Simulation summary

crystal	system	method	remark	magnetic moment enclosed by the atom-centred spheres of the SiF(NH2) at a simulation time of 8.08 fs [Bohr magnetons]	magnetic moment enclosed by the atom-centred spheres of the SiF(NH2) at a simulation time of 16.67 fs [Bohr magnetons]	magnetic moment enclosed by the atom-centred spheres of the SiF(NH2) at a simulation time of 29.27 fs [Bohr magnetons]	magnetic moment enclosed by the atom-centred spheres of the SiF(NH2) at a simulation time of 47.19 fs [Bohr magnetons]	magnetic moment enclosed by the atom-centred spheres of the SiF(NH2) at a simulation time of 81.17 fs [Bohr magnetons]	magnetic moment enclosed by the atom-centred spheres of the SiF(NH2) at a simulation time of 119.64 fs [Bohr magnetons]
amorphous Si3N4 bearing NH2 and NH, reconstructed and then loaded with 3.4 HF per square nanometre	recoil ejection of SiF(NH2) from the surface, SiF(NH2) with 2 Si-N bonds to the surface given 14.58 eV of translational energy straight out along the normal, its Si starting 2.02 Å under the highest atom, single run in a 1.16 nm² cell at 0 K	r2SCAN molecular dynamics	a learned potential made the glass	0.00	0.00	0.00	0.24	0.06	0.00